DFT results

missing O atom near the interface of amorphous Al2O3 with amorphous InGaZn4O7 (d_int = 2.2 Å (in a-InGaZn4O7, from interface #1)) was studied in r2SCAN (remark: one site in one model; the glass itself may hold the carrier; a lower structure may be missing; the same calculation in HSE06 missed its lab check), where its transition level above valence band of amorphous InGaZn4O7 (+2/0) equals 0.98 eV.